First-principles data

[harmonic transition-state theory on optB88-vdW//rev-vdW-DF2] CH₂NH₂* → CHNH₂* + H* on Al/Rh-terminated RhAl(110) (remark: the same calculation in rev-vdW-DF2 missed its lab check on barriers): decadic logarithm of the forward rate coefficient in s⁻¹ at 200 °C = 6.3, decadic logarithm of the forward rate coefficient in s⁻¹ at 300 °C = 7.4, decadic logarithm of the forward rate coefficient in s⁻¹ at 400 °C = 8.2, log10 of the site-normalized backward rate constant in s⁻¹ at unit coverages, 300 °C = 6.7
[r2SCAN on r2SCAN+rVV10 geometries] pristine (010) facet of Pnma NiSi (smallest lattice constant b), C atom (bonded to 3 H and N; one of 4 alike) of intact adsorbed SiH2(NMe2)2, coverage 0.89 × 10¹⁴ cm⁻² (remark: the thin slab distorts; the surface is metastable, as it has a lower form): C Bader charge (ground state) = 0.39 e, peak-to-peak variation of the initial-state carbon 1s shift among like atoms = 0.39 eV
[HSE06-D3(BJ)//r2SCAN+rVV10] Si(111):F with one F per top Si, etch step (*Si)3SiF + ClF(g) → (*Si)2SiF2 + *SiCl (ClF breaking the Si-Si back bond), simulation cell with a 1.15 nm² cross-section parallel to the surface (remark: not checked against measurements): adsorption energy of the unreacted molecule (negative = exothermic) = -0.11 eV
[r2SCAN ΔSCF] amorphous InGaZnO4 of low density (4.75 g/cm³), O atom (neighbours Ga at 1.83 Å (which has 4 O), Zn at 2.00 Å (4 O), In at 2.06 Å (5 O)), defect-free, quenched sample 7 (remark: not checked against measurements; a learned potential made the glass): E_B(O 1s) − ⟨E_B(O 1s, defect-free film)⟩ = 0.14 eV
[rev-vdW-DF2//r2SCAN+rVV10] amorphous Al₂O₃ with 7.2 OH/nm², reaction O-H* + MoO2Cl2 → O-MoO2Cl* + HCl at a full inhibitor layer of hexanethiol (bound by HexSH + OH* → C6H13S* + H2O; 4.5 per nm²), less one molecule per cell,, cell footprint 1.11 nm² (remark: not checked against measurements; from a constrained structure, not a true saddle; one patch of a glass that a learned potential made; the slab has a lower form): transition-state energy relative to the separated reactants = 0.48 eV, energy barrier with respect to the adsorbed state = 0.87 eV
[PBEsol ΔSCF on r2SCAN geometries] monoclinic HfO₂ (No. 14), Ir interstitial defect (Irᵢ), charge +1, atom: O with 1 Ir at 2.06 Å and 3 Hf at 2.11 to 2.24 Å, 2.1 Å from the defect (remark: such values missed their lab check): O 1s XPS chemical shift vs. the equivalent site in the defect-free crystal = 0.99 eV, O 1s binding energy minus its site-averaged value in the defect-free lattice = 0.75 eV
[HSE06+rVV10 on r2SCAN+rVV10 geometries] single Mn atom adsorbed on unsupported monolayer h-BN with an O-substituted B vacancy (3 rim sites occupied by O) (remark: the same calculation in r2SCAN+rVV10 missed its lab check): binding energy at the most stable site, relative to the free atom (positive = bound) = 0.17 eV, relative energy of the permeation transition state (reference: isolated atom) = 3.14 eV, energy at the most stable site relative to an adatom on the pristine sheet = 0.01 eV, energy relative to an adatom on the pristine sheet at the transition state for passing through = 3.32 eV
[RPBE//rev-vdW-DF2] elementary step cyclo[C(CH₂CH₃)(O)CCCHCH]* → cyclo[C(CH₂CH₃)(O)CCCCH]* + H* on the Ru(101̄5) surface: E_a from the adsorbed reactant = 0.82 eV
[r²SCAN] N_O in amorphous In-Ga oxide (In:Ga = 2:1), O site, d(Ga–O) = 1.86, 1.94 Å and d(In–O) = 2.26 Å in the defect-free cell (remark: a learned potential made the glass; not checked against measurements, and a related check on crystals missed; a single hole may be bound too weakly; one site in one model): effective electron–electron correlation energy U = -0.47 eV
[PBEsol + non-self-consistent spin-orbit coupling on rescaled r2SCAN geometries] W (Im-3m), free-standing 0.61 nm diameter [111] nanowire, 5 atoms per repeat, 300 K, current along the wire (remark: not checked against measurements): Sharvin conductance = 5.97 G₀, ballistic conductance normalised to cross-sectional area = 1.61 ×10¹⁵ S/m², ballistic conductance per unit area relative to bulk = 1.85, conductivity ratio σ/σ_bulk assuming equal, constant relaxation times = 1.03
[DD-PBE0 on HSE06 geometries] alpha-quartz SiO2 (P3221), As on Si's site next to B on Si's site, charge -1, spin 1/2, about C1 symmetry, nucleus: As with 4 O at 1.75 to 1.89 Å, part of the defect and with the most spin (remark: this charge is never the stable one): quadrupole coupling constant e²qQ/h of ⁷⁵As = 90.1 MHz, atomic spin population (Voronoi partitioning) = 0.381 electrons
[GGA-PBEsol] antipolar Pbca-ZrO₂ with 3.12% of the host cations replaced by calcium and 3.12% by molybdenum, cell and ions relaxed to zero stress, single Zr₃₀CaMoO₆₄ SQS cell (remark: not checked against measurements): shortest lattice parameter of the pseudocubic cell = 5.024 Å, pseudocubic lattice parameter b_pc, with a_pc ≤ b_pc ≤ c_pc = 5.077 Å, longest edge of the pseudocubic cell = 5.247 Å
[r²SCAN] non-crystalline In–Ga–Zn oxide with [In]:[Ga]:[Zn] = 2:2:1, O atom (bonded to 2 In and 1 Zn; 3.84 Å from the defect) at interstitial H (charge -1; as a hydroxyl; nearest metals Zn at 2.4 Å, Zn at 2.5 Å, In at 2.8 Å, In at 2.9 Å and In at 2.9 Å) (remark: not checked against measurements; a learned potential made the glass; metals trap two of the electrons, and in HSE06 such forms are almost never as stable as charge +1; includes a lasting rearrangement of the glass; without the cell's charged background, about 0.2 eV higher per unit of positive charge; with the core hole its sign may differ): O 1s binding energy shift in the initial-state approximation, relative to the O mean in the pristine film = -0.70 eV, initial-state chemical shift of the O 1s XPS binding energy from the same atom's defect-free value = -0.03 eV
[HSE] H interstitial in 1:1:4 (In:Ga:Zn) amorphous In-Ga-Zn oxide, S2 (156-atom structural model) (remark: a learned potential made the glass; not checked against measurements; the RPA puts such levels lower in energy): E_CBM − ε(+1/-1) for the lowest-energy site at each q (hydride only at q = -1) = -0.99 eV, thermodynamic (+1/-1) level measured downwards from the conduction band minimum, with the site optimized separately for each charge state = -0.78 eV
[PBEsol (partly with r2SCAN force constants) + T-matrix and Boltzmann transport] cubic diamond (C), substitutional F impurity (F_C), q = +2, 1 unpaired spin, defect density 1e20 cm⁻³, without phonon-carrier scattering (remark: the same calculation in r2SCAN missed its lab check on dopants that give free carriers; leaves out scattering by the defect's spin or reorientation; from a small supercell, whose images affect the defect strongly; rough, as a distortion around the defect is nearly unstable; rough, as it relaxed to another structure than r2SCAN's; that move may be an artifact of one k-point): κ_L reduction at 300 K = 73 %, defect-induced thermal resistivity at 300 K = 1.2 m K/kW
[HSE06 on r2SCAN geometries] amorphous In-Ga oxide (In:Ga = 3:1), In atom (with a share of the trapped electrons; neighbours O at 2.11, 2.12, 2.17 and 2.19 Å; nearest metal Ga at 2.91 Å; 2.16 Å from the defect) at an O vacancy (charge 0; the missing O was bonded to 2 In and 1 Ga; nearest metals Ga at 1.6 Å, In at 2.2 Å, In at 2.6 Å, Ga at 3.0 Å and In at 3.6 Å) (remark: such values missed their lab check, which had only other elements; a learned potential made the glass): ¹¹⁵In quadrupole coupling C_Q (eQV_zz/h) = -159 MHz, asymmetry parameter η of the electric field gradient tensor = 0.78